crystal & space group & case & method & result \\
\hline
BaTeO3 & P21/m & - & HSE06+D3 & E$_{f}$ -2.04 eV atom⁻¹ \\
Li2In2GeSe6 & Cc & (010) surface & r2SCAN+rVV10 & surface formation energy 0.47 J m-2 \\